[DFT (PBEsol)] Ga3AlAs3P (space group Amm2): energy of formation = -0.35 eV per atom
[DFT-LDA] yttrium scandium aluminum nitride (YScAlN3) (space group Cm) (remark: doubtful: it includes the strain energy of another functional's geometry): energy of formation = -1.83 eV per atom
[r2SCAN meta-GGA] strontium titanium ruthenium oxide (Sr2TiRuO6) (space group I4/m), +2.4% biaxial strain in the (001) plane: calculated band gap = 0.00 eV
[r2SCAN meta-GGA] B2 RuAl: density of states within about 0.2 eV of the Fermi level = 0.757 states/eV per atom, mean Fermi velocity = 5.815 10⁵ m/s, melting point = 2635 K [measured: melting point 2000 °C (approximate)]